Calculated properties

Formula  Space group  System  Theory  Remark  Result
CdGeTeO6  P312  -  mBEEF  doubtful: it includes the strain energy of another functional's geometry  enthalpy of formation -1.52 eV atom⁻¹
ordered Mg₀.₅Zn₀.₅O  P2/m  neutral F interstitial (Fᵢ), 32-atom cell  DFT (PBEsol)  doubtful  total spin magnetic moment of the cell 0.500 Bohr magnetons; max. atomic spin moment m_s 0.210 Bohr magnetons
Ni₂AgZnF₈  Cmmm  -  r2SCAN meta-GGA  not the ground state  max. atomic spin moment m_s 1.702 Bohr magnetons
Ta₂MoSe₄Te₂  P3m1  neutral antisite Ta on the Mo sublattice (Ta_Mo), 36-atom cell, from the pure elements  HSE06 hybrid DFT  doubtful: it includes the strain energy of another functional's geometry  E_f -0.26 eV
IrIn₂  I4/mcm  -  PET-OMat-S (machine-learned potential)  -  B_0 87 GPa
Pt₄CoZn₃  Fmmm  -  DFT (PBEsol)  doubtful: it relaxed to a cell whose proportions differ from the given one's by over 8%  net magnetization 0.27 μ_B/atom
In₃AlP₂As₂  Cmm2  -  MACE-MPA-0 (machine-learned potential)  -  enthalpy of formation -0.31 eV atom⁻¹
Ir₂PdGa₃ (110)  P4/mmm  4.1 Å film  r2SCAN meta-GGA  -  vacuum work function 4.99 eV